Simulation summary

α-Al2O3 (0001) (hydroxylated, bridging OH: 15.3 nm⁻²), Al atom (bonded to 3 Br, and to 3 O of the surface) of intact adsorbed AlBr3, surface coverage 0.73 nm⁻² / HSE06 ΔSCF on r2SCAN+rVV10 geometries (remark: its lab check passed, but had no case like this) / binding energy offset of the aluminum 2p3/2 photoemission peak from the substrate's own peak 1.30 eV
the gas-phase reaction Sn(vinyl)Cl3 → SnCl3 + vinyl / PBE0-D3(BJ) (remark: not checked against measurements) / bond dissociation enthalpy (BDE) at 298 K 296.3 kJ mol⁻¹ / entropy of reaction at 298 K and 1 bar 173 J/(mol K)
ZrO2 (polar orthorhombic Pca2₁) doped with Ba on 3.12% of the cation sublattice and charge-balanced by vacancies on 1.56% of O sites, one Zr31BaO63 quasi-random supercell as a single-domain (001) film, equibiaxial strain of -3%, Voigt axes set with 1 on the long axis and 3 on the polarization vector counted from the fluorite structure / DFT (r2SCAN) (remark: not checked against measurements) / elastic tensor component C44 88 GPa / elastic tensor component C55 94 GPa / elastic tensor component C66 135 GPa
beta-Si3N4, zinc replacing silicon, direction-averaged, defect charge -2, carrier-phonon scattering not included / HSE06 (partly with r2SCAN force constants) + T-matrix and Boltzmann transport (remark: the same calculation in r2SCAN missed its lab check on dopants that give free carriers; the defect's scattering is probably a little low; may not be converged in the phonon mesh; rough, as it's largely extrapolated to long waves; this method makes the pure crystal's conductivity far too high) / lattice thermal conductivity at 300 K for a defect concentration of 1 × 10²¹ cm⁻³ 31.1 W m-1 K-1
gas-phase negative ion formation via e⁻ + SnCl3I → SnCl3 + I⁻ / r2SCAN-D4//ωB97X-D3(BJ) (remark: not checked against measurements) / thermochemical threshold E_th(0 K) -0.67 eV
e + VO2 → O + VO+ + 2e (dissociative ionization, gas phase) / PBE0-D3(BJ)//ωB97X-D3(BJ) (remark: not checked against measurements) / thermochemical threshold E_th(0 K) 12.63 eV
Al(N(CH3)2)3 adsorbed on Al-terminated γ-TiAl(110) / r2SCAN+rVV10//rev-vdW-DF2 (remark: the same calculation in rev-vdW-DF2 missed its lab check on binding energies; the slab's lower magnetic state isn't used) / Gibbs adsorption energy within the harmonic approximation at 200 °C and 10 Pa -1.34 eV / Gibbs adsorption energy within the harmonic approximation at 300 °C and 10 Pa -1.02 eV / Gibbs adsorption energy within the harmonic approximation at 400 °C and 10 Pa -0.71 eV
the gas-phase abstraction MoOCl4 + CH3 → MoOCl3 + CH3Cl / r2SCAN-D4//ωB97X-D3(BJ) (remark: the same calculation in ωB97M-V missed its lab check on transition metals' reaction enthalpies) / ΔH_rxn at 298 K -103.5 kJ mol⁻¹
gaseous InCl2(dmae)⁻, doublet, anion of: dichloro(2-dimethylaminoethoxo)indium / ωB97X-D3(BJ) / In Hirshfeld charge 0.32 e / min. signed Hirshfeld charge on one Cl atom -0.45 e / max. Hirshfeld charge on one Cl atom -0.42 e / Hirshfeld charge on the 2-dimethylaminoethoxo ligand -0.45 e / spin population (Hirshfeld) of the indium atom 0.65 / lowest integrated spin density on a single Cl atom (Hirshfeld partitioning) 0.10
α-quartz SiO2(0001) with 9.7 geminal silanols per nm², etch step (*O)2SiF2 + HF(g) + HF(g) → (*O)SiF3 + *OH + HF(g) (HF breaking the Si-O back bond, with a second HF as the proton's relay), 1.44 nm² cell / ωB97M-V//r2SCAN+rVV10 with a CCSD(T) cluster correction (remark: not checked against measurements; a better way to the gas may need less) / ΔE_des of the gaseous product 0.33 eV
oxidation by aqueous Cl2 of the Si–Si bond in silicon modeled as a SiH2(SiH3)–SiH3 cluster, 3 extra explicit waters, c(etchant) = 1 mol/L, oxidation in one step / LC-ωPBE-D3(BJ)/SMD//B3LYP-D4 (remark: this method missed its lab check; the change with temperature is unreliable) / log10 of the per-bond transition state theory rate in s⁻¹ at 80 °C in 1 M etchant -5.3
reaction CH3OH* + Cl* → CH3O* + HCl* on the Ni(111) surface / RPBE//rev-vdW-DF2 (remark: not checked against measurements) / reaction energy E_rxn, non-interacting separate adsorbates 1.11 eV
(111) intrinsic SF in a zincblende ZnSe0.75S0.25 mixed crystal with randomly distributed alloy atoms, segregation-free / HSE06 on r2SCAN geometries (remark: the same calculation in r2SCAN missed its lab check) / specific fault energy 11.0 mJ/m²
reaction AlH3(N(CH3)3)* → AlH2(N(CH3)3)* + H* on Al-terminated θ-CuAl2(001) precovered with 21.9 Cu per nm², slab area 1.46 × 10⁻¹⁴ cm² per cell / harmonic transition-state theory on RPBE//rev-vdW-DF2 (remark: the layer has a lower arrangement that the search missed; the barrier may be far too high, as the path may not begin at the reactant's lowest pose; the surface itself rearranges; counts from the reactant's rearranged layer; the top may be too high, as its layer is in a higher form than the reactant's; the layer is metastable; may be too fast, as any rise to the separated fragments isn't counted) / reactive sticking coefficient at 300 °C (log10) -0.8
gaseous VCl2, name: vanadium dichloride / binary-encounter-Bethe (BEB) theory on Hartree-Fock orbitals with an ωB97M-V threshold (remark: not checked against measurements; Hartree-Fock's electronic state may differ from DFT's) / total electron-impact ionization cross section Q_ion(10 eV) 0.0269 Å² / total electron-impact ionization cross section Q_ion(12 eV) 0.126 Å² / total electron-impact ionization cross section Q_ion(15 eV) 1.39 Å² / total electron-impact ionization cross section Q_ion(20 eV) 3.83 Å² / total electron-impact ionization cross section Q_ion(30 eV) 6.79 Å² / total electron-impact ionization cross section Q_ion(50 eV) 9.09 Å²
a 3-layer stack of GaS in AbbA CaaC AbbA stacking, sites lettered from the bottom, anions in capitals / rev-vdW-DF2 with spin-orbit coupling (remark: not checked against measurements) / layer-projected weight of the conduction band minimum (CBM) on layer 2 from the bottom 41 % / layer-projected weight of the conduction band minimum (CBM) on layer 3 from the bottom 30 %